Calculated properties

The etch step (*Ge)(*GeH)2GeF + HF(g) + NH3(g) → (*Ge)(*GeH)GeF2 + *GeH2 + NH3(g) (HF breaking the Ge-Ge chain bond, with NH3 as the proton's relay) on hydrogen-terminated germanium (110) with one Ge-H bond per top-layer atom (1.36 nm² surface cell) was studied in r2SCAN+rVV10 (remark: this method missed its lab check on barriers), where its forward barrier from the adsorbed state equals 2.14 eV, its ETS (relative to separated reactants) equals 1.11 eV and its E(TS) − E(adsorbed products) equals 0.98 eV. The reaction C2H3O2* + H* → AcOH at a full inhibitor layer of acetic acid (bound by AcOH + OH* → C2H3O2* + H2O; 0.7 per nm²) on methylated amorphous SiO2 (a model of SiOCH), with 2.8 Si-CH3 and 1.4 OH per nm² (1.45 nm² cell) was studied in HSE06-D3(BJ)//r2SCAN+rVV10 (remark: r2SCAN+rVV10 missed its lab check on layers' densities and losses; a lower path may exist; one patch of a glass that a learned potential made; the products lie above the transition state; the saddle may be that of another motion; the slab may have a lower form), where its activation energy barrier equals 0.90 eV. Within HSE06-D3(BJ)//r2SCAN+rVV10 with a CCSD(T) cluster correction, the etch step (*Si)2(*SiF)SiF + H2O(g) → (*Si)2(*SiF)Si(OH) + HF(g) (H2O replacing F) on F/Si(100)-(2×1) with F-Si-Si-F dimers (1.18 nm² surface cell) (remark: r2SCAN+rVV10 missed its lab check on barriers) is found to have a forward barrier from the adsorbed state of 1.33 eV, an ETS (relative to separated reactants) of 0.81 eV and an E(TS) − E(adsorbed products) of 0.97 eV. Within HSE06-D3(BJ)//r2SCAN+rVV10, the reaction MoO2Cl2 → MoO2Cl* + Cl* (dissociative adsorption) on bare amorphous InGaZnO4 (1.16 nm² cell) (remark: r2SCAN+rVV10 missed its lab check on barriers; one patch of a glass that a learned potential made) is found to have a forward barrier from the adsorbed state of 0.59 eV, an energy of the transition state with respect to the infinitely separated reactants of -2.39 eV and a reverse activation energy of 0.19 eV. Within HSE06-D3(BJ)//r2SCAN+rVV10 with a ωB97M-V cluster correction, the reaction SiCl4(g) → SiCl3* + Cl* (dissociative adsorption) at the two atoms of one dimer (bare Ge and bare Ge) on otherwise H-passivated Si(001)-2×1 surface (2.36 nm² surface cell) (remark: r2SCAN+rVV10 missed its lab check on barriers) is found to have an Ea (relative to the adsorbed state) of 0.62 eV, a TS energy vs. separated reactants of 0.05 eV, a reverse activation energy of 2.04 eV and an effective energy barrier (largest climb from any state to any later state on the path) of 0.62 eV. The reaction Si-N + H2O → Si-OH + H-N of one molecule with one Si-N bond in amorphous Si2N2O (at one 1.75 Å bond picked as typical, with the attacked Si bonded to 1 O and 3 N, and the leaving N to 3 Si at angles of 87° and 134° to the bond) was studied in r2SCAN+rVV10 (remark: barely checked against measurements; a learned potential made the glass; other bonds change too; probably about 0.2 eV too low, to judge by coupled cluster on molecules; includes the molecule's move from another atom, where it may react more easily; the attacked bond doesn't fully break), where its activation barrier ΔE‡ referenced to the molecule's most stable precursor state at the bond equals 2.35 eV. Within rev-vdW-DF2//r2SCAN+rVV10, the reaction O-H* + MoCl5 → O-MoCl4* + HCl (first ligand exchange) on monoclinic HfO2(-111) ALD starting surface with 2.3 terminal hydroxyls and 2.3 bridging hydroxyls (OH) per nm² (1.31 nm² surface cell) (remark: r2SCAN+rVV10 missed its lab check on barriers; a higher saddle may lie on the way; a lower path may exist; no saddle was found; other bonds change too) is found to have a ΔE‡ (from the start of the path) of 1.06 eV. The reaction Ru(chd)(CO)3 → Ru(CO)3* + chd* (with further changes of bonds; Ru(chd)(CO)3 = tricarbonyl(1,3-cyclohexadiene)ruthenium) on clean (001) surface of C54-type TiSi2 (1.57 nm² supercell) was studied in rev-vdW-DF2//r2SCAN+rVV10 (remark: r2SCAN+rVV10 missed its lab check on barriers; a lower path may exist; includes a rearrangement of the surface; other bonds change too; the adsorbed molecule has a nearly broken bond; the slab has a lower form), where its activation energy Ea referenced to the adsorbed state equals 0.72 eV. The reaction Zn (adatom) + Ga (top layer) → Zn (top layer) + Ga (adatom) (an adatom's exchange into the top layer) on clean GaAs(110) (1.35 nm² cell) was studied in rev-vdW-DF2//r2SCAN+rVV10 (remark: not checked against measurements), where its reaction barrier equals 1.06 eV and its reverse activation energy equals 0.97 eV. The reaction pyrrole → C4H4N* + H* (by C-H scission) on clean (111) facet of Cu (0.88 nm² supercell) was studied in r2SCAN+rVV10 (remark: this method missed its lab check on barriers), where its activation energy Ea referenced to the adsorbed state equals 1.39 eV and its apparent activation energy relative to the separated reactants equals 0.49 eV. Within r2SCAN+rVV10, the reaction N-Hf(NH2)(NEtMe)2* + NH3 → N-Hf(NH2)2(NEtMe)* + HNEtMe (co-reactant's ligand exchange; following N-H* + Hf(NEtMe)4 → N-Hf(NEtMe)3* + HNEtMe and then N-Hf(NEtMe)3* + NH3 → N-Hf(NH2)(NEtMe)2* + HNEtMe; the grafted Hf is bonded to one NH and one NH2 of the surface) on β-Si3N4(0001) with 6.0 NH2 and 6.0 NH per nm² (1.50 nm² cell) (remark: this method missed its lab check on barriers) is found to have an Ea (relative to the adsorbed state) of 0.87 eV, a TS energy vs. separated reactants of 0.27 eV, a reverse activation barrier measured from the adsorbed final state of 0.41 eV and a maximum uphill energy along the full pathway through desorption, from any state to any later one of 1.04 eV. Within rev-vdW-DF2//r2SCAN+rVV10, the reaction C3H9Si* + H2O → C3H10OSi + H* at a full inhibitor layer of (dimethylamino)trimethylsilane (bound by SiMe3(NMe2) + H* → SiC3H9* + C2H7N; 3.4 per nm²) on a-TiO2 with a surface OH coverage of 4.1 per nm² (1.46 nm² supercell) (remark: r2SCAN+rVV10 missed its lab check on layers' densities and losses; one patch of a glass that a learned potential made) is found to have an activation energy Ea referenced to the adsorbed state of 1.19 eV, an apparent activation energy relative to the separated reactants of 0.80 eV, a ΔE_rxn (separated reactants → adsorbed products) of -0.35 eV, an energy of the separated products relative to the separated reactants of 0.51 eV and a reaction energy for desorption of the gaseous product of 0.87 eV.